Computed values

According to r²SCAN-D4/SMD//B3LYP-D4, OH⁻ attack on a Ga(OH)2(H2O)-PH2 cluster representing GaP with Ga–P bond rupture in aqueous medium (hydrolysis in 1 M etchant with 6 extra explicit solvent waters) (remark: this method missed its lab check; in ωB97M-V/SMD it lies below a neighboring minimum, so is no barrier from that side; includes the metal's uptake of water; the metal may hold too few waters) has a Gibbs free energy change from the isolated reactants to the second transition state (hydrogen transfer) at 25 °C of 2.4 kJ mol⁻¹.

At the ωB97X-D3(BJ) level, gaseous RuH2Cl2⁻ (doublet, anion of: dichlorodihydridoruthenium) shows a zero-point vibrational energy (ZPVE) of 0.440 eV, a lowest harmonic vibrational frequency of 104 1/cm and a highest harmonic vibrational frequency of 2283 1/cm.

According to RPBE//rev-vdW-DF2, the reaction Ru(cymene)* + O* → Ru(cyclo[C(CH(CH2)(CH3))CHCHC(CH3)CHCH])* + OH* on Ru(10-15) (cymene: p-cymene) has an activation energy relative to the separately adsorbed reactants of 1.55 eV.

At the r²SCAN-D4//ωB97X-D3(BJ) level, the dissociation of SiFClBrI into SiFClBr and I in the gas phase (remark: not checked against measurements) shows a dissociation energy at 0 K of 3.04 eV.

According to r²SCAN + a Boltzmann size-effect model, ditantalum nitride (space group P-3m1, trigonal) (monocrystalline with (10-10) top facet, current flow along [-12-10], zero surface specularity) (remark: not checked against measurements; its bulk resistivity comes from a calculation that missed its lab check) has a resistivity of a 5 nm wide square wire at 295 K of 46.5 μΩ-cm, a resistivity of a 10 nm wide square wire at 295 K of 33.9 μΩ-cm and a resistivity of a 20 nm wide square wire at 295 K of 27.8 μΩ-cm.

At the r2SCAN level, Au migration along the Σ9 (221)[1-10] symmetrical tilt grain boundary in fcc Cu (remark: this method missed its lab check; may depend on the cell's width) shows a migration barrier of the Au_Cu–V_Cu complex in the [1-10] direction of 0.75 eV and an energy barrier for Au interstitial or interstitialcy migration along [1-10] of 0.55 eV.

At the HSE06 ΔSCF on r²SCAN+rVV10 geometries level, a C atom (bonded to H, 2 C and La; one of 15 alike) of intact adsorbed LaCp3 on α-cristobalite SiO2(101) slab with single (Q3) silanols at a coverage of 4.9 nm⁻² (0.61 nm⁻² coverage) (remark: not checked against measurements; less sure, as electrons probably drifted into a level that the hole pulls down) shows a core-level C 1s binding-energy shift (relative to C bonded to H, 2 C and La in gaseous LaCp3) of -0.51 eV.

According to scalar-relativistic Hartree-Fock, a free pair of neutral manganese and iridium atoms (lowest-lying state found, measured from the free-atom dissociation limit) (remark: not checked against measurements; lacks spin-orbit coupling, which matters here) has a V(r = 1.6 Å) of 11.95 eV, a V(r = 1.8 Å) of 5.667 eV and a V(r = 2 Å) of 2.281 eV.

According to r2SCAN, decohesion at a (111) layer of interstitial hydrogen atoms in carbon (space group Fd-3m, cubic) (H sheet density 18.24 nm⁻² (1 per primitive in-plane cell), no net charge, cleaved between atomic layers 1.54 Å apart, then relaxed with H on the surface) (remark: may be a surface state) has an ionisation potential of the surface with H (vacuum level minus highest occupied level) of 2.35 eV.

At the transition-state theory on rev-vdW-DF2//r²SCAN+rVV10 level, the reaction RuO4 → RuO2* + O* + O* (in which further bonds part too) on bare TiN(100) slab (surface cell area 1.16 nm², p = 10 Pa) (remark: this method missed its lab check on sticking probabilities; a higher saddle may lie on the way; a structure isn't fully relaxed; other bonds change too; the adsorbed molecule has a nearly broken bond; the product can fall back, so it assumes a further step that takes 1 s) shows a lg(r_net / s⁻¹) per site, competing pathways excluded, T = 150 °C of -9.6, a lg(r_net / s⁻¹) per site, competing pathways excluded, T = 250 °C of -7.7, a lg(r_net / s⁻¹) per site, competing pathways excluded, T = 350 °C of -6.3 and a lg(r_net / s⁻¹) per site, competing pathways excluded, T = 450 °C of -5.4.

At the HSE06 level, fluorite-type scandium dihydride (space group Fm-3m, cubic) (r2SCAN-relaxed structure) shows a ballistic conductance per unit area across the (001) plane of 0.544 ×10¹⁵ S/m², a ballistic conductance per unit area across the (110) plane of 0.587 ×10¹⁵ S/m² and a ballistic conductance per unit area across the (111) plane of 0.621 ×10¹⁵ S/m².

At the HSE06 level, interstitial H in amorphous In-Ga-O with an In/Ga atomic ratio of 1/2 (mean over 5 sampled sites with 2 In nearby) (remark: a learned potential made the glass; not checked against measurements; in r2SCAN it would probably ionise first at some sites; a larger cell would probably lower r2SCAN's barrier at most sites) shows a minimum barrier for a single hop converting M–H to hydroxyl, q = -1 of 1.06 eV.

At the transition-state theory on rev-vdW-DF2//r²SCAN+rVV10 level, tricarbonyl(cycloheptatriene)molybdenum adsorbed on a full inhibitor layer of aniline (bound by aniline + OH* → C6H6N* + H2O; 4.5 per nm²), less one molecule per cell, on amorphous Al2O3 with 7.2 OH per 100 Å² of surface (surface cell area 1.11 nm²) (remark: not checked against measurements; one patch of a glass that a learned potential made; the slab has a lower form; with estimated vibrations) shows a log10 of the rate constant for non-dissociative desorption in s⁻¹ at 150 °C of 12.0.

At the HSE06 level, F in an interstitial position in α-gallium(III) nitride (remark: a lower state may be missing; a further charge may be stable; this method missed its lab check) shows a highest stable charge state of 1 e and a lowest value of q among the stable charge states of -1 e.

According to PBE0-D3(BJ)//ωB97X-D3(BJ), the gas-phase reaction Hf(N(CH3)2)3Cp + Si(OH)(NH2)3 → Hf(OSi(NH2)3)(N(CH3)2)2Cp + HN(CH3)2 (second reactant: a molecular model of a silanol on nitride; surface modeled: silicon nitride) (remark: not checked against measurements) has an enthalpy of reaction at 298 K of -91.1 kJ mol⁻¹.

According to ωB97M-V//ωB97X-D3(BJ), the gas-phase dissociative electron attachment e⁻ + SiF2(NHMe) → SiF2 + NHMe⁻ (remark: not checked against measurements) has a thermochemical onset at 0 K of 1.71 eV.